Computed values

MnW2B2 (P4/mbm) by r²SCAN (remark: metallic, and in good metals electrons carry most of the heat) -> PBEsol Wiedemann-Franz electronic thermal conductivity κ_el at 300 K 28 W/(m K), Pugh's ratio B/G 1.51, longitudinal acoustic velocity 6.52 km s⁻¹, transverse sound velocity 3.87 km s⁻¹, average speed of sound 4.28 km s⁻¹, Θ_D 580 K, lower limit of lattice thermal conductivity 1.6 W/(m K)
SnLa (Cmcm) by r²SCAN (remark: metallic, and in good metals electrons carry most of the heat) -> Wiedemann–Franz estimate of κ_e at T = 300 K 12 W/(m K), Pugh's ratio B/G 1.80, longitudinal acoustic velocity 3.95 km s⁻¹, transverse sound velocity 2.23 km s⁻¹, average speed of sound 2.48 km s⁻¹, Θ_D 232 K, lower limit of lattice thermal conductivity 0.46 W/(m K)
SrNiSn2Ge (I4mm) by r²SCAN (remark: metallic, and in good metals electrons carry most of the heat) -> Wiedemann–Franz estimate of κ_e at T = 300 K 31 W/(m K), Pugh's ratio B/G 1.90, longitudinal acoustic velocity 4.22 km s⁻¹, transverse sound velocity 2.35 km s⁻¹, average speed of sound 2.61 km s⁻¹, Θ_D 275 K, lower limit of lattice thermal conductivity 0.62 W/(m K)
Ti3Ru2Ir (P4/mmm) by r²SCAN (remark: metallic, and in good metals electrons carry most of the heat) -> PBEsol Wiedemann-Franz electronic thermal conductivity κ_el at 300 K 20 W/(m K), Pugh's ratio B/G 2.55, longitudinal acoustic velocity 5.90 km s⁻¹, transverse sound velocity 2.99 km s⁻¹, average speed of sound 3.35 km s⁻¹, Θ_D 409 K, lower limit of lattice thermal conductivity 1.1 W/(m K)
TaTiSi (Fddd) by r²SCAN (remark: metallic, and in good metals electrons carry most of the heat) -> Wiedemann–Franz estimate of κ_e at T = 300 K 18 W/(m K), Pugh's ratio B/G 1.50, longitudinal acoustic velocity 6.31 km s⁻¹, transverse sound velocity 3.75 km s⁻¹, average speed of sound 4.15 km s⁻¹, Θ_D 493 K, lower limit of lattice thermal conductivity 1.2 W/(m K)
ordered TiPdCuIn0.5Al0.5 (P-4m2) by r²SCAN (remark: metallic, and in good metals electrons carry most of the heat) -> PBEsol Wiedemann-Franz electronic thermal conductivity κ_el at 300 K 17 W/(m K), Pugh's ratio B/G 3.22, longitudinal acoustic velocity 5.19 km s⁻¹, transverse sound velocity 2.43 km s⁻¹, average speed of sound 2.74 km s⁻¹, Θ_D 331 K, lower limit of lattice thermal conductivity 0.92 W/(m K)
AlCo2Si2 (P-3m1) by r²SCAN (remark: metallic, and in good metals electrons carry most of the heat) -> Wiedemann–Franz estimate of κ_e at T = 300 K 87 W/(m K), Pugh's ratio B/G 1.74, longitudinal acoustic velocity 7.91 km s⁻¹, transverse sound velocity 4.51 km s⁻¹, average speed of sound 5.02 km s⁻¹, Θ_D 652 K, lower limit of lattice thermal conductivity 1.8 W/(m K)
Ga6ZnLa (P4/mmm) by r²SCAN (remark: metallic, and in good metals electrons carry most of the heat) -> Wiedemann–Franz estimate of κ_e at T = 300 K 44 W/(m K), Pugh's ratio B/G 2.48, longitudinal acoustic velocity 4.09 km s⁻¹, transverse sound velocity 2.10 km s⁻¹, average speed of sound 2.35 km s⁻¹, Θ_D 260 K, lower limit of lattice thermal conductivity 0.64 W/(m K)
Pd5CaAs2 (Immm) by r²SCAN (remark: metallic, and in good metals electrons carry most of the heat) -> Wiedemann–Franz estimate of κ_e at T = 300 K 9.9 W/(m K), Pugh's ratio B/G 3.73, longitudinal acoustic velocity 4.36 km s⁻¹, transverse sound velocity 1.94 km s⁻¹, average speed of sound 2.19 km s⁻¹, Θ_D 251 K, lower limit of lattice thermal conductivity 0.68 W/(m K)
PtSi (platinum monosilicide) (P4/nmm) by r²SCAN (remark: metallic, and in good metals electrons carry most of the heat) -> PBEsol Wiedemann-Franz electronic thermal conductivity κ_el at 300 K 77 W/(m K), Pugh's ratio B/G 2.15, longitudinal acoustic velocity 4.99 km s⁻¹, transverse sound velocity 2.67 km s⁻¹, average speed of sound 2.99 km s⁻¹, Θ_D 364 K, lower limit of lattice thermal conductivity 0.97 W/(m K)
PdP3 (palladium triphosphide) (Im-3) by r²SCAN (remark: metallic, and in good metals electrons carry most of the heat) -> Wiedemann–Franz estimate of κ_e at T = 300 K 7.9 W/(m K), Pugh's ratio B/G 1.97, longitudinal acoustic velocity 6.32 km s⁻¹, transverse sound velocity 3.47 km s⁻¹, average speed of sound 3.87 km s⁻¹, Θ_D 447 K, lower limit of lattice thermal conductivity 1.1 W/(m K)
Sc2PO (R-3m) by r²SCAN (remark: metallic, and in good metals electrons carry most of the heat) -> Wiedemann–Franz estimate of κ_e at T = 300 K 21 W/(m K), Pugh's ratio B/G 1.69, longitudinal acoustic velocity 7.75 km s⁻¹, transverse sound velocity 4.46 km s⁻¹, average speed of sound 4.95 km s⁻¹, Θ_D 602 K, lower limit of lattice thermal conductivity 1.5 W/(m K)
PtPd2Mg (P4/mmm) by r²SCAN (remark: metallic, and in good metals electrons carry most of the heat) -> Wiedemann–Franz estimate of κ_e at T = 300 K 64 W/(m K), Pugh's ratio B/G 3.29, longitudinal acoustic velocity 4.39 km s⁻¹, transverse sound velocity 2.04 km s⁻¹, average speed of sound 2.30 km s⁻¹, Θ_D 277 K, lower limit of lattice thermal conductivity 0.77 W/(m K)
InCuPdHf (F-43m) by r²SCAN (remark: metallic, and in good metals electrons carry most of the heat) -> Wiedemann–Franz estimate of κ_e at T = 300 K 30 W/(m K), Pugh's ratio B/G 3.43, longitudinal acoustic velocity 4.25 km s⁻¹, transverse sound velocity 1.95 km s⁻¹, average speed of sound 2.19 km s⁻¹, Θ_D 255 K, lower limit of lattice thermal conductivity 0.69 W/(m K)
InLa2Ge2 (P4/mbm) by r²SCAN (remark: metallic, and in good metals electrons carry most of the heat) -> Wiedemann–Franz estimate of κ_e at T = 300 K 12 W/(m K), Pugh's ratio B/G 1.75, longitudinal acoustic velocity 4.00 km s⁻¹, transverse sound velocity 2.28 km s⁻¹, average speed of sound 2.53 km s⁻¹, Θ_D 253 K, lower limit of lattice thermal conductivity 0.53 W/(m K)
FeCu2Al7 (P4/mnc) by r²SCAN (remark: metallic, and in good metals electrons carry most of the heat) -> PBEsol Wiedemann-Franz electronic thermal conductivity κ_el at 300 K 21 W/(m K), Pugh's ratio B/G 1.54, longitudinal acoustic velocity 7.30 km s⁻¹, transverse sound velocity 4.31 km s⁻¹, average speed of sound 4.78 km s⁻¹, Θ_D 585 K, lower limit of lattice thermal conductivity 1.5 W/(m K)